Calculated properties

When an In atom (neighbours O at 2.06, 2.10, 2.13, 2.14 and 2.40 Å; nearest metal Ga at 3.22 Å) in amorphous InGaZnO4 of low density (5.53 g/cm³) (defect-free, quenched sample 6) is calculated with DFT (r2SCAN) (remark: not checked against measurements; a learned potential made the glass), the initial-state contribution to the In 1s binding energy shift from the average over In atoms in the defect-free film is 0.08 eV.

We ran PBEsol ΔSCF on r2SCAN+rVV10 geometries on a C atom (in a molecule with no bond to the surface; bonded to 3 H and O; one of 3 alike) of intact adsorbed SiPh(OMe)3 on OH-terminated amorphous SiO2 (4.1 OH nm⁻²) (coverage 0.69 per nm²) (remark: its lab check passed, but had no case like this; one small patch, and a learned potential made the glass; the surface is metastable, as it has a lower form) and found that its binding energy Eb of the carbon 1s level with respect to the vacuum level of the surface without adsorbates (calibrated to one measured line) is 292.10 eV.

We ran transition-state theory on r2SCAN+rVV10 on the reaction [C5H7O2]* + HfCp(NMe2)3 → NMe2* + [C5H7O2]Hf(C5H5)(NMe2)2* (HfCp(NMe2)3 = (cyclopentadienyl)tris(dimethylamido)hafnium) at a full inhibitor layer of acetylacetone (enol) (bound by Hacac + OH* → C5H7O2* + H2O; 3.3 per nm²) on amorphous HfO2 with 6.7 OH per nm² (1.19 nm² cell, gas at 10 Pa) (remark: not checked against measurements; a higher saddle may lie on the way; from a constrained structure, not a true saddle; one patch of a glass that a learned potential made; the product can fall back, so it assumes a further step that takes 1 s; with estimated vibrations) and found that its log10 of the net rate per site in s⁻¹ at 150 °C, ignoring competing reactions is -26.1, its log10 of the net rate per site in s⁻¹ at 250 °C, ignoring competing reactions is -24.9 and its log10 of the net rate per site in s⁻¹ at 350 °C, ignoring competing reactions is -24.1.

We ran RPBE//r2SCAN+rVV10 on the reaction RuCp2 → C10H9Ru* + H* (by C-H scission; RuCp2 = bis(cyclopentadienyl)ruthenium) on bare Ru(0001) (1.01 nm² cell) (remark: not checked against measurements) and found that its energy of the adsorbed products relative to the separated reactants is 0.22 eV.

When the reaction C2H5O* + H2O → EtOH + OH* at a full inhibitor layer of ethanol (bound by EtOH + OH* → C2H5O* + H2O; 5.4 per nm²) on amorphous Al2O3 surface with an OH density of 7.2 nm⁻² (1.11 nm² cell, gas at 10 Pa) is calculated with transition-state theory on ωB97M-V//r2SCAN+rVV10 (remark: r2SCAN+rVV10 missed its lab check on layers' densities and losses; one patch of a glass that a learned potential made; the reference surface relaxed to a lower form; the slab has a lower form), the activation energy of the reaction from the adsorbed state, from the local Arrhenius slope at 250 °C is 0.83 eV, the log10(k/s⁻¹) from the adsorbed state at 250 °C is 4.3, the decadic logarithm of the reverse reaction rate constant, k in s⁻¹, at 250 °C is 11.2 and the decadic logarithm of the reaction probability per incident molecule at 250 °C is -4.7.

When the band of the Si-H stretch of SiH bonded to three Si (one mode per cell) at the reacting site before the step O-H* + HfCl4 → O-HfCl3* + HCl on Si(100)-(2×1) with 0.5 ML OH and 0.5 ML H (one of each on every dimer, OH all on one side of the row) (1.2 nm² cell) is calculated with DFT (PBEsol), the harmonic vibrational wavenumber ν̃ is 2090 cm⁻¹.

When the etch step CF3I(g) → CF3 (on 1 O and 1 Zr) + I (on 2 Zr) (CF3I breaking its C-I bond) on bare (-111)-oriented monoclinic ZrO2 surface (1.33 nm² cell) is calculated with r2SCAN+rVV10, the highest occupied orbital energy of the initial slab on the absolute vacuum scale is -6.88 eV, the E_LUMO − E_vac of the slab before reaction is -2.72 eV and the transition-state shift in the cell's outward dipole moment, referenced to the surface before the step is -0.20 e Å.